Simulation summary

PET-MAD-S 1.6 (machine-learned potential) run on TaVSn2 (Imm2, orthorhombic) finished: VRH shear modulus G = 67.93 GPa, E_Hill = 168.8 GPa, highest Γ-point phonon frequency of the simulation cell = 303.8 cm-1, excess enthalpy over a mechanical mixture of P6/mmm VSn and P6/mmm TaSn = 24.11 meV atom⁻¹, Poisson's ratio ν_H in the Hill approximation = 0.242, longitudinal acoustic velocity (polycrystalline average) = 4.692 km s⁻¹
PET-OMat-S (machine-learned potential) run on Li2MgSnS4 (P2/m, monoclinic) finished: VRH shear modulus G = 31.98 GPa, E_Hill = 78.67 GPa, Poisson's ratio ν_H in the Hill approximation = 0.230, longitudinal acoustic velocity (polycrystalline average) = 5.315 km s⁻¹, shear sound speed (polycrystalline) = 3.147 km s⁻¹, elastic-constant Debye temperature T_D = 393.6 K
PBEsol run on MgLa2SiO6 (R-3, rhombohedral) (remark: doubtful: two programs disagree under PBEsol) finished: VRH shear modulus G = 59.02 GPa, E_Hill = 159.4 GPa, Poisson's ratio ν_H in the Hill approximation = 0.350, longitudinal acoustic velocity (polycrystalline average) = 6.295 km s⁻¹, shear sound speed (polycrystalline) = 3.020 km s⁻¹, elastic-constant Debye temperature T_D = 455.5 K
PET-OMat-S (machine-learned potential) run on InAl4N2As3 (R3m) finished: VRH shear modulus G = 32.30 GPa, E_Hill = 85.66 GPa, single-crystal elastic constant C11 = 119.1 GPa, single-crystal elastic constant C12 = 67.28 GPa, single-crystal elastic constant C13 = 47.51 GPa, single-crystal elastic constant C33 = 179.6 GPa
PET-OMAD-S (machine-learned potential) run on BaSrAg2Zn2 (P-3m1, trigonal) finished: VRH shear modulus G = 17.33 GPa, E_Hill = 45.18 GPa, single-crystal elastic constant C11 = 75.14 GPa, single-crystal elastic constant C12 = 42.09 GPa, single-crystal elastic constant C13 = 19.80 GPa, single-crystal elastic constant C33 = 48.64 GPa
PET-MAD-S 1.6 (machine-learned potential) run on ordered AlAs0.5Sb0.5 (Pmm2, orthorhombic) finished: VRH shear modulus G = 33.29 GPa, E_Hill = 83.78 GPa, Poisson's ratio ν_H in the Hill approximation = 0.258, theoretical Vickers hardness (H_v, empirical model) = 5.027 GPa, longitudinal acoustic velocity (polycrystalline average) = 5.061 km s⁻¹, shear sound speed (polycrystalline) = 2.889 km s⁻¹
PBEsol run on In4PAsSb2 (P3m1) finished: VRH shear modulus G = 21.89 GPa, E_Hill = 57.23 GPa, single-crystal elastic constant C11 = 79.48 GPa, single-crystal elastic constant C12 = 38.35 GPa, single-crystal elastic constant C13 = 28.12 GPa, single-crystal elastic constant C33 = 97.56 GPa
PET-OMat-S (machine-learned potential) run on HfTiW (Imma) finished: VRH shear modulus G = 36.38 GPa, E_Hill = 100.7 GPa, Poisson's ratio ν_H in the Hill approximation = 0.384, longitudinal acoustic velocity (polycrystalline average) = 3.954 km s⁻¹, shear sound speed (polycrystalline) = 1.715 km s⁻¹, elastic-constant Debye temperature T_D = 218.6 K
PET-OMAD-S (machine-learned potential) run on MgCd2Hg2S5 (Imm2, orthorhombic) finished: VRH shear modulus G = 15.74 GPa, E_Hill = 43.33 GPa, Poisson's ratio ν_H in the Hill approximation = 0.376, longitudinal acoustic velocity (polycrystalline average) = 3.799 km s⁻¹, shear sound speed (polycrystalline) = 1.692 km s⁻¹, elastic-constant Debye temperature T_D = 195.8 K
PET-OMat-S (machine-learned potential) run on Cs2LiIrBr6 (P-3m1, trigonal) finished: VRH shear modulus G = 3.75 GPa, E_Hill = 9.67 GPa, single-crystal elastic constant C11 = 18.47 GPa, single-crystal elastic constant C12 = 5.11 GPa, single-crystal elastic constant C13 = 0.20 GPa, single-crystal elastic constant C33 = 20.56 GPa
PBEsol run on GaNbO4 (C2/m, monoclinic) finished: VRH shear modulus G = 63.28 GPa, E_Hill = 170.1 GPa, Poisson's ratio ν_H in the Hill approximation = 0.344, longitudinal acoustic velocity (polycrystalline average) = 7.263 km s⁻¹, shear sound speed (polycrystalline) = 3.544 km s⁻¹
SevenNet-l3i5 (machine-learned potential) run on NiAg3In2 (P2/m, monoclinic) finished: VRH shear modulus G = 15.16 GPa, E_Hill = 43.11 GPa, Poisson's ratio ν_H in the Hill approximation = 0.422, longitudinal acoustic velocity (polycrystalline average) = 3.478 km s⁻¹, shear sound speed (polycrystalline) = 1.277 km s⁻¹, elastic-constant Debye temperature T_D = 164.0 K
MACE-MPA-0 (machine-learned potential) run on Y2IrNiB2N2 (P-4m2, tetragonal) finished: VRH shear modulus G = 92.06 GPa, E_Hill = 237.6 GPa, single-crystal elastic constant C11 = 272.7 GPa, single-crystal elastic constant C12 = 157.7 GPa, single-crystal elastic constant C13 = 126.6 GPa, single-crystal elastic constant C33 = 332.9 GPa
PBEsol run on Ba3Ti2Se6 (I4/mmm, tetragonal) finished: VRH shear modulus G = 22.11 GPa, E_Hill = 57.55 GPa, single-crystal elastic constant C11 = 90.99 GPa, single-crystal elastic constant C12 = 45.19 GPa, single-crystal elastic constant C13 = 23.57 GPa, single-crystal elastic constant C33 = 75.40 GPa
PBEsol run on GaAlO3 (Cm, monoclinic) (remark: doubtful: it relaxed to a cell whose proportions differ from the given one's by over 8%) finished: VRH shear modulus G = 54.74 GPa, E_Hill = 145.3 GPa, highest Γ-point phonon frequency of the simulation cell = 838.0 cm-1, Poisson's ratio ν_H in the Hill approximation = 0.327, longitudinal acoustic velocity (polycrystalline average) = 7.667 km s⁻¹, shear sound speed (polycrystalline) = 3.886 km s⁻¹
PET-MAD-S 1.6 (machine-learned potential) run on Y5RuAl4 (P4/mmm, tetragonal) finished: VRH shear modulus G = 42.34 GPa, E_Hill = 105.0 GPa, single-crystal elastic constant C11 = 109.0 GPa, single-crystal elastic constant C12 = 46.38 GPa, single-crystal elastic constant C13 = 50.82 GPa, single-crystal elastic constant C33 = 92.75 GPa
MACE-MPA-0 (machine-learned potential) run on BaPdAgIn (R3m, rhombohedral) finished: VRH shear modulus G = 16.74 GPa, E_Hill = 43.34 GPa, single-crystal elastic constant C11 = 78.95 GPa, single-crystal elastic constant C12 = 38.16 GPa, single-crystal elastic constant C13 = 14.35 GPa, single-crystal elastic constant C33 = 46.23 GPa
PET-OMat-S (machine-learned potential) run on CaRh2GaSi (I4mm, tetragonal) finished: VRH shear modulus G = 50.94 GPa, E_Hill = 130.5 GPa, single-crystal elastic constant C11 = 163.8 GPa, single-crystal elastic constant C12 = 68.53 GPa, single-crystal elastic constant C13 = 72.05 GPa, single-crystal elastic constant C33 = 140.5 GPa
PET-OMat-S (machine-learned potential) run on LuNiF6 (R-3, rhombohedral) finished: VRH shear modulus G = 28.95 GPa, E_Hill = 55.51 GPa, single-crystal elastic constant C11 = 50.11 GPa, single-crystal elastic constant C12 = -19.79 GPa, single-crystal elastic constant C13 = 11.95 GPa, single-crystal elastic constant C33 = 64.61 GPa
LDA run on CuGa4AlTe8 (P-42m, tetragonal) finished: VRH shear modulus G = 22.23 GPa, E_Hill = 56.20 GPa, single-crystal elastic constant C11 = 59.42 GPa, single-crystal elastic constant C12 = 31.84 GPa, single-crystal elastic constant C13 = 28.86 GPa, single-crystal elastic constant C33 = 58.93 GPa
PET-OMat-S+D3(BJ) (machine-learned potential) run on K4BaSnSe2Te2 (Pm, monoclinic) finished: VRH shear modulus G = 4.13 GPa, E_Hill = 11.01 GPa, Poisson's ratio ν_H in the Hill approximation = 0.333, longitudinal acoustic velocity (polycrystalline average) = 2.283 km s⁻¹, shear sound speed (polycrystalline) = 1.141 km s⁻¹, elastic-constant Debye temperature T_D = 108.6 K
PET-MAD-S 1.6 (machine-learned potential) run on Li2CdSiSe2STe (Cm) finished: VRH shear modulus G = 16.84 GPa, E_Hill = 43.85 GPa, highest Γ-point phonon frequency of the simulation cell = 483.1 cm-1, excess enthalpy over a mechanical mixture of Cm Li2CdSiSe3Te and Cm Li2CdSiS3Te = -2.542 meV atom⁻¹, Poisson's ratio ν_H in the Hill approximation = 0.302, longitudinal acoustic velocity (polycrystalline average) = 3.846 km s⁻¹
PET-OMAD-S (machine-learned potential) run on Sc3SiTe2 (Immm) finished: VRH shear modulus G = 47.36 GPa, E_Hill = 116.1 GPa, Poisson's ratio ν_H in the Hill approximation = 0.226, longitudinal acoustic velocity (polycrystalline average) = 5.147 km s⁻¹, shear sound speed (polycrystalline) = 3.062 km s⁻¹, elastic-constant Debye temperature T_D = 355.4 K
MACE-MPA-0 (machine-learned potential) run on Ti3Mg5 (Pmmm) finished: VRH shear modulus G = 23.29 GPa, E_Hill = 61.79 GPa, Poisson's ratio ν_H in the Hill approximation = 0.326, longitudinal acoustic velocity (polycrystalline average) = 5.736 km s⁻¹, shear sound speed (polycrystalline) = 2.913 km s⁻¹, elastic-constant Debye temperature T_D = 357.8 K
PBEsol run on Li2SiF6 (P-31m, trigonal) finished: VRH shear modulus G = 42.46 GPa, E_Hill = 104.7 GPa, single-crystal elastic constant C11 = 115.2 GPa, single-crystal elastic constant C12 = 32.68 GPa, single-crystal elastic constant C13 = 34.18 GPa
MACE-MPA-0+D3(BJ) (machine-learned potential) run on ScBi3Se4Te2 (Cm, monoclinic) finished: VRH shear modulus G = 16.56 GPa, E_Hill = 41.66 GPa, Poisson's ratio ν_H in the Hill approximation = 0.258
PET-MAD-S 1.6 (machine-learned potential) run on Mg2Zn4S5Te (P3) finished: VRH shear modulus G = 25.59 GPa, E_Hill = 67.64 GPa, single-crystal elastic constant C11 = 101.2 GPa, single-crystal elastic constant C12 = 49.14 GPa, single-crystal elastic constant C13 = 40.65 GPa, single-crystal elastic constant C33 = 105.6 GPa
MACE-MPA-0 (machine-learned potential) run on SrLa2AlO (P4/mmm, tetragonal) finished: VRH shear modulus G = 36.74 GPa, E_Hill = 90.91 GPa, single-crystal elastic constant C11 = 102.0 GPa, single-crystal elastic constant C12 = 43.49 GPa, single-crystal elastic constant C13 = 28.26 GPa, single-crystal elastic constant C33 = 115.0 GPa
MACE-MPA-0 (machine-learned potential) run on Lu2Hf2O5Se2 (I4/mmm) finished: VRH shear modulus G = 55.98 GPa, E_Hill = 147.3 GPa, single-crystal elastic constant C11 = 215.1 GPa, single-crystal elastic constant C12 = 71.43 GPa, single-crystal elastic constant C13 = 96.80 GPa, single-crystal elastic constant C33 = 249.9 GPa
PET-OMAD-S (machine-learned potential) run on TiCu3 (P4/mmm, tetragonal) finished: VRH shear modulus G = 47.23 GPa, E_Hill = 127.2 GPa, single-crystal elastic constant C11 = 178.0 GPa, single-crystal elastic constant C12 = 101.2 GPa, single-crystal elastic constant C13 = 128.1 GPa, single-crystal elastic constant C33 = 181.2 GPa
PET-MAD-S 1.6 (machine-learned potential) run on ordered AlAs0.2Sb0.8 (Imm2, orthorhombic) finished: VRH shear modulus G = 29.71 GPa, E_Hill = 75.19 GPa, Poisson's ratio ν_H in the Hill approximation = 0.265, theoretical Vickers hardness (H_v, empirical model) = 4.487 GPa, longitudinal acoustic velocity (polycrystalline average) = 4.755 km s⁻¹, shear sound speed (polycrystalline) = 2.687 km s⁻¹
LDA run on BTaO4 (F-43m) finished: VRH shear modulus G = 37.42 GPa, E_Hill = 103.3 GPa, single-crystal elastic constant C11 = 178.9 GPa, single-crystal elastic constant C12 = 126.9 GPa, single-crystal elastic constant C44 = 47.74 GPa